First-principles data

C₄H₁₂Si (space group Pnma), 8 GPa; HSE06+D3; calculated smallest direct gap 7.893 eV
ordered Sr₀.₈Ca₀.₂Te (space group R-3m), with the lattice vectors of Ba₄CaTe₅; TM; electron effective mass 0.40 electron masses
ordered Mg₀.₅Zn₀.₃₇₅Cd₀.₁₂₅Te (space group C2); HSE06; volume 32.1 Å³ per atom
C₅H₄N₂O₃S₂ (space group P-1); LDA (remark: doubtful: it includes the strain energy of another functional's geometry); formation energy -0.56 eV per atom
ZrTaCSn (space group P3m1), ordered, space group P3m1, 33% unlike pairs; MACE-MPA-0 (machine-learned potential); transverse speed of sound in a polycrystal 2.913 km/s; elastic Debye temperature 376.7 K
Ba3Nb2HfO9 (space group P-3m1); HSE06 (remark: doubtful: it includes the strain energy of another functional's geometry); formation energy -3.14 eV per atom
Ni₂Cu intermetallic (space group P-3m1), -0.75% equibiaxial strain in (0001); LDA (VWN); calculated band gap 0.00 eV
LaTeSe₂O (space group P4/nmm); PBEsol; density of states within about 0.2 eV of the Fermi level 0.160 states/eV per atom
SnZrS₂Se₂, two-dimensional structure, biaxial in-plane strain ε = +0.5%; PBEsol; calculated band gap 0.00 eV
AgHf₂N₃ (silver hafnium nitride) (space group P-3m1); BEEF-vdW (remark: doubtful: the cell is unstable against strain in DFT); elastic constant C11 338.9 GPa; elastic constant C12 135.0 GPa; elastic constant C13 74.15 GPa; elastic constant C33 183.6 GPa; elastic constant C44 -34.88 GPa
chromium diphosphide (CrP₂) (space group P-6m2); LDA; volume 13.7 Å³ per atom
C₄HN₅ (space group P2₁/c), under uniaxial strain of +1.5% in the [100] direction, other dimensions fixed; rVV10; calculated band gap 3.84 eV